According to r²SCAN on r²SCAN+rVV10 geometries, a surface Ni atom (bonded to 4 Si, and to C and Mo of the adsorbate; 0.1 Å above the adsorbate-free surface's top heavy atom) beside intact adsorbed Mo(CO)6 on clean NiSi(010) surface (indexed in Pnma with b as the shortest axis) (adsorption density 0.89 nm⁻²) (remark: the thin slab distorts; the surface is metastable, as it has a lower form; at best metastable, as a reacted form is lower; a bond of the surface opens) has a Bader charge of Ni (ground state) of -0.30 e and a Bader charge of Ni (with the core hole, counting its charge) of 0.03 e. At the r²SCAN on r²SCAN+rVV10 geometries level, a surface Ni atom (bonded to 6 Al and 4 Ni, and to 2 C of the adsorbate; 0.1 Å above the adsorbate-free surface's top heavy atom; one of 2 alike) beside intact adsorbed C2H2 on bare (110) face of NiAl (adsorption density 1.08 nm⁻²) shows a Bader charge of Ni (ground state) of -0.94 e and a Bader charge of Ni (with the core hole, counting its charge) of -0.33 e.